crystal & symmetry & system & functional & remark & result \\
\hline
(100) MgZn$_{2}$SSe$_{2}$ surface & I$\bar{4}$m2 & 7.9 Å film & DFT-HSE06 & - & calculated VBM–CBM gap 3.27 eV \\
Co$_{7}$Ni$_{2}$Cu & P3m1 & Pd$_{Ni}$ (site 2 of 2), 25% Pd & r2SCAN+rVV10 & - & density of states N(E) averaged over approximately E$_{F}$ ± 0.4 eV 0.716 states/eV per atom; spin polarization P close to the Fermi level -62.05 %; total spin moment per cell 27.45 Bohr magnetons; largest local spin magnetic moment μ$_{spin}$ 1.941 Bohr magnetons \\
Cu$_{4}$P$_{3}$Se$_{4}$ & P$\bar{1}$ & S$_{P}$ (site 2 of 3), 1 in 12 & DFT-HSE06 & doubtful & calculated width of the largest electronic gap close to E$_{F}$ 1.063 eV \\
SrCa$_{4}$Ag$_{2}$ & P2$_{1}$/m & - & DFT-PBEsol & - & B$_{0}$ 25 GPa \\
(110) L21 ScPt$_{2}$In surface & - & 11.5 Å film & DFT (LDA) & - & work function Φ 4.44 eV \\
Hf$_{8}$C$_{5}$N$_{3}$ & R$\bar{3}$m & - & DFT-r2SCAN & - & density of states N(E) averaged over approximately E$_{F}$ ± 0.4 eV 0.191 states/eV per atom \\
Sr$_{2}$NiPt$_{5}$Ga$_{8}$ & Cm & middle pair & GAM & doubtful: it includes the strain energy of another functional's geometry & E$_{int}$ of the pair (< 0 for attraction) -0.415 eV \\
Nb$_{4}$InC$_{2}$P & P$\bar{6}$m2 & - & DFT-r2SCAN & - & density of states N(E) averaged over approximately E$_{F}$ ± 0.2 eV 0.421 states/eV per atom \\
CaAsSe$_{3}$ & P1 & - & DFT-PBEsol & doubtful & static dielectric constant κ 23.9 \\
Mg3Au2Zn4 & C2/m & - & DFT-HSE06 & - & density of states N(E) averaged over approximately E$_{F}$ ± 0.2 eV 0.281 states/eV per atom \\
ZnSiO3 & Ibam & Nb substituting for Zn, 12.5% Nb & DFT-r2SCAN & doubtful: differences from other cells or methods may come from unequal k-meshes, smearings or other settings & largest local spin magnetic moment μ$_{spin}$ 1.538 Bohr magnetons \\
(110) TlPbBr$_{3}$ surface & Cmcm & 12.4 Å film & DFT-r2SCAN & - & E$_{vac}$ − E$_{CBM}$ 3.35 eV \\
(110) ScHfRuCo surface & P4mm & 4.5 Å film & DFT-PBEsol & - & work function Φ 3.98 eV \\
Sr$_{3}$Pt$_{4}$Zn$_{4}$ & I$\bar{4}$2m & neutral v$_{Zn}$, 33-atom cell & DFT-PBEsol & - & density of states N(E) averaged over approximately E$_{F}$ ± 0.4 eV 0.372 states/eV per atom \\
Mg2Cd2SeTe3 & Pm & - & vdW-DF3-opt2 & - & cell volume per atom 32.7 Å3/atom \\
CaRu2SiP & Fmm2 & - & DFT-r2SCAN & - & ρ$_{calc}$ 6.119 g/cm³; nearest-neighbor distance averaged over all atoms 2.498 angstrom; mean bond length at the Ru site for 4-fold coordination 2.346 angstrom \\
PtAl3 & Pnma & (100) surface, 6.8 Å film & mBEEF & doubtful & work function Φ 4.21 eV \\
(100) CaCu$_{2}$Al$_{2}$ surface & I4/mmm & 6.2 Å film & DFT (LDA) & - & calculated VBM–CBM gap 0.00 eV \\
Zr4TiIn5 & P4/mmm & neutral Ti vacancy, 40-atom cell, from the pure elements & SOGGA & doubtful: it includes the strain energy of another functional's geometry & ΔE$_{f}$ 1.24 eV \\
Y$_{5}$ScN$_{6}$ & C2/m & - & PET-MAD-S 1.6 (machine-learned potential) & - & G$_{Hill}$ 122.4 GPa; Hill Young's modulus E$_{H}$ 288.8 GPa; Poisson's ratio (Hill) 0.180; v$_{L}$ (polycrystal) 7.493 km s⁻¹; polycrystalline transverse sound velocity 4.682 km s⁻¹; Debye temperature from elastic wave velocities 633.9 K \\
(010) Y$_{2}$ScIn$_{3}$Se$_{6}$ surface & C2/m & 6.0 Å film & DFT-HSE06 & - & ionization energy 4.04 eV \\
(11$\bar{2}$0) InAl$_{2}$BAs$_{4}$ surface & R3m & 7.9 Å film & HSE12 & - & E$_{vac}$ − E$_{CBM}$ 3.82 eV \\
(110) NbW$_{3}$ surface & Fm$\bar{3}$m & 4.5 Å film & HSE12s+SOC & doubtful: it includes the strain energy of another functional's geometry & surface energy 3.41 J m-2 \\
Hf$_{2}$Sn$_{3}$S$_{4}$Se$_{6}$ & P3m1 & neutral Sn$_{i}$, 45-atom cell, from the pure elements & rVV10 & - & ΔE$_{f}$ 0.42 eV \\